InO₅Sr₄ in I4 / r2SCAN / total magnetic moment per atom 0.00 Bohr magnetons per atom
Hf₄N₃Zn in P6₃/mmc / PBEsol / total magnetic moment per atom 0.00 Bohr magnetons per atom
GeOsTh₂ in P2₁/m / r2SCAN+rVV10 / total magnetic moment per atom 0.00 Bohr magnetons per atom
Ni₃S₃Tl in P6₃/m / r2SCAN / total magnetic moment per atom 0.00 Bohr magnetons per atom